Computed values

formula & space group & system & theory & remark & CBM effective mass [m0] \\
\hline
calcium zirconium titanium oxide (Ca₂ZrTiO₆) & P4/mmm & - & DFT (PBEsol) & doubtful & 0.65 \\
Ga₃PAsSb & Imm2 & - & DFT (PBEsol) & doubtful: the gap is so narrow that the bands may be inverted & 0.03 \\
hafnium zirconium oxide (Hf₃ZrO₈) & Amm2 & uniaxially strained by -0.8% along [100] & DFT (PBEsol) & - & 0.82 \\
W₄S₃Se₅ & P3m1 & ε_biax = +2% in the (0001) plane, all other strains zero & DFT-LDA & - & 0.40 \\